Calculated properties

formula & space group & case & theory & result \\
\hline
rhombohedral BiGeSbTe4 & R3m & -1.6% biaxial strain parallel to (0001) & rVV10 & length of lattice vector a 4.331 Å; cell length c 41.56 Å; theoretical density 6.743 g cm⁻³; avg. NN distance r_NN 3.049 Å; shortest Bi–X distance (X in the first shell) 3.096 Å; largest Bi–ligand distance in the first coordination shell 3.375 Å \\
PbBiO3 & Pm-3m & - & PBE & density of electronic states g(E) within roughly 0.4 eV on either side of the Fermi level 0.147 states/eV per atom \\
tetragonal AuPt & P4/mmm & +1% biaxial strain parallel to (110) & revPBE & density of electronic states g(E) within roughly 0.2 eV on either side of the Fermi level 0.803 states/eV per atom; mean Fermi velocity ⟨v_F⟩ 4.860 10⁵ m/s; strain energy 0.772 meV atom⁻¹; mean in-plane normal stress in the tension-positive convention 0.860 GPa \\
tetragonal InLa2O6Ru & I4/m & - & MACE-MPA-0 (machine-learned potential) & atomic volume 13 Å³ per atom \\
trigonal CrN6NbTi4 & P-3m1 & +1% strain along the [0001] axis, no transverse cell relaxation & PBEsol & avg. NN distance r_NN 2.100 Å; shortest Cr–X distance (X in the first shell) 2.057 Å; largest Cr–ligand distance in the first coordination shell 2.057 Å \\
rhombohedral BiLi2NbO6 & R3 & +2% biaxial strain parallel to (10-10) & PBE & strain energy 5.828 meV atom⁻¹; mean in-plane normal stress in the tension-positive convention 4.314 GPa \\
orthorhombic AlN4Sc3 & Pmmm & +1.5% (100) biaxial strain, out-of-plane dimension fixed & PBEsol & strain energy 7.526 meV atom⁻¹; mean in-plane normal stress in the tension-positive convention 7.740 GPa \\
MoTe2 & - & 2D sheet, strained +2% along both in-plane axes & HSE06 & computed minimum direct band gap 1.600 eV \\